Computed values

CaRhSi (P4/nmm) by HSE -> stiffness matrix element C33 55.49 GPa, stiffness matrix element C44 49.15 GPa, Hill-averaged Poisson ratio 0.203, polycrystalline P-wave velocity 5.301 km s⁻¹, transverse acoustic velocity vT in polycrystalline form 3.237 km s⁻¹, Debye temperature from elastic constants 395.0 K
Pt2Cu3Al3 (P-62m), on the lattice of Ni2Cu3Al3 by GGA-PBEsol -> room-temperature resistivity 10 μΩ·cm